Computed values

According to transition-state theory on rev-vdW-DF2//r²SCAN+rVV10 (no better than guessing on published processes), the initial uptake of (1-ethyl-1,4-cyclohexadiene)(ethylbenzene)ruthenium after the inhibitor acetylacetone (enol) (100 Pa; a full layer wherever it stays) on clean TiN(100) vs. a-SiO2 with 4.1 OH/nm² (precursor at 10 Pa) (remark: this method missed its lab check on sticking probabilities; first steps on ideal surfaces, not a film's selectivity; one patch of a glass that a learned potential made; the limits are for a further step that takes 1 s or no time; the reference surface relaxed to a lower form; the slab has a lower form; this approach missed its lab check on selectivity; uptake on SiO2 is rough; uptake on TiN(100) may be too low) has a log₁₀ of uptake rate on TiN(100) over SiO2 (lower limit, 150 °C) of -62.7, a log₁₀ of uptake rate on TiN(100) over SiO2 (lower limit, 250 °C) of -50.7, a log₁₀ of uptake rate on TiN(100) over SiO2 (lower limit, 350 °C) of -42.4, an upper estimate of the log10 relative uptake rate, TiN (100) versus SiO2, at 150 °C of -56.6, an upper estimate of the log10 relative uptake rate, TiN (100) versus SiO2, at 250 °C of -42.9 and an upper estimate of the log10 relative uptake rate, TiN (100) versus SiO2, at 350 °C of -35.2.